Task: estimate the HSE06 hybrid DFT result for WO3 (space group P4/nmm).
Answer: E_f -2.12 eV/atom
As measured, WO3 (P21/c) has a formation enthalpy of -201.45 kcal/mol, or -2.1839 eV/atom (298 K, yellow form).

Task: estimate the DFT (PBEsol) result for Mg3LuTe4 (space group Cmmm, No. 65).
Answer: E_f -0.88 eV/atom

Q: What does HSE06 hybrid DFT give for Ti6PdSn (space group P3, No. 143) (remark: doubtful: it includes the strain energy of another functional's geometry)?
A: The E_f is -0.35 eV/atom.

Task: estimate the RPA@PBEsol result for TaNbCo5Ni (space group P4/mmm, No. 123) (remark: doubtful: it includes the strain energy of another functional's geometry).
Answer: E_f -0.13 eV/atom

Task: estimate the r2SCAN+SOC result for Zr4GaSi (space group I422, No. 97).
Answer: E_f -0.69 eV/atom

Task: estimate the r2SCAN meta-GGA result for SnGe (space group F-43m).
Answer: E_f 0.03 eV/atom

Task: estimate the DFT (PBEsol) result for Al3In3N3P2As (space group P1, No. 1).
Answer: E_f -0.37 eV/atom

Task: estimate the LAK result for LiNi5 (space group P-62m) (remark: doubtful: it includes the strain energy of another functional's geometry).
Answer: E_f 0.09 eV/atom

Task: estimate the HSE06 hybrid DFT result for K6H2ClF3 (space group Cm).
Answer: E_f -1.79 eV/atom

Q: What does DFT-LDA give for Ti2Ni7 (space group C2/m, No. 12) (remark: doubtful: it includes the strain energy of another functional's geometry)?
A: The E_f is -0.36 eV/atom.

Task: estimate the r2SCAN meta-GGA result for ordered Cd0.75Hg0.25S0.75Se0.25 (space group Amm2, No. 38).
Answer: E_f -0.63 eV/atom

Q: What does RPA@r2SCAN give for ordered Ga1.5In0.5NAs (space group Pm, No. 6)?
A: The E_f is -0.19 eV/atom.

Task: estimate the DFT-LDA result for Ti5Pb (space group Cmmm) (remark: doubtful: it includes the strain energy of another functional's geometry).
Answer: E_f -0.05 eV/atom

Q: What does r2SCAN meta-GGA give for TaPd2Cu (space group I4/mmm, No. 139)?
A: The E_f is -0.32 eV/atom.

Task: estimate the r2SCAN meta-GGA result for Y3O4At (space group P4/mmm, No. 123).
Answer: E_f -3.48 eV/atom

Task: estimate the r2SCAN+rVV10 result for C10H6Al2F4N4 (space group C2/m, No. 12) (remark: doubtful: it includes the strain energy of another functional's geometry).
Answer: E_f -0.63 eV/atom

Task: estimate the PET-MAD-S 1.6 (machine-learned potential) result for Mg2Y6N (space group Fm-3m, No. 225).
Answer: E_f -0.46 eV/atom

Q: What does PET-OMat-S (machine-learned potential) give for Fe2Ir4Ni3 (space group C2/m, No. 12) (remark: not the ground state)?
A: The E_f is -0.04 eV/atom.

Task: estimate the DFT (PBEsol) result for Ca3GeSe4 (space group P4/mmm, No. 123).
Answer: E_f -1.57 eV/atom

Q: What does HSE06 hybrid DFT give for Fe9Al2Zn (space group P-3m1, No. 164) (remark: doubtful)?
A: The E_f is -0.09 eV/atom.

Task: estimate the MS2 result for VBPO (space group P4/nmm, No. 129) (remark: doubtful: it includes the strain energy of another functional's geometry).
Answer: E_f -0.62 eV/atom

Q: What does DFT-LDA give for ordered HfS0.2Se1.8 (space group P3m1, No. 156) (remark: doubtful: it includes the strain energy of another functional's geometry)?
A: The E_f is -1.35 eV/atom.

Task: estimate the DFT (PBEsol) result for Sc3RhCu2Ge3 (space group Amm2, No. 38).
Answer: E_f -0.80 eV/atom

Q: What does r2SCAN+rVV10 give for Y2Ni3InGe4 (space group P-4m2, No. 115)?
A: The E_f is -0.64 eV/atom.

Q: What does PET-MAD-S 1.6+D3(BJ) (machine-learned potential) give for Sc2Bi2Sb2Te9 (space group Cm)?
A: The E_f is -0.62 eV/atom.

Task: estimate the optB88-vdW result for CsKSe (space group P4/nmm).
Answer: E_f -1.39 eV/atom

Q: What does r2SCAN meta-GGA give for CaAgBr4 (space group I4/mcm, No. 140)?
A: The E_f is -1.38 eV/atom.

Q: What does SevenNet-0 (machine-learned potential) give for ordered MgSnSb0.5P0.5As (space group P1, No. 1)?
A: The E_f is -0.27 eV/atom.

Q: What does DFT (PBEsol) give for K3SiF7 (space group P4/mbm)?
A: The E_f is -3.07 eV/atom.

Q: What does MS-PBEl give for BiInTe3 (space group R3m, No. 160)?
A: The E_f is -0.02 eV/atom.

Task: estimate the HSE06 hybrid DFT result for BaPbGe2O6 (space group Fm-3m, No. 225).
Answer: E_f -1.77 eV/atom

Q: What does DFT (PBEsol) give for MgIr2O6 (space group P-42_1m, No. 113)?
A: The E_f is -1.22 eV/atom.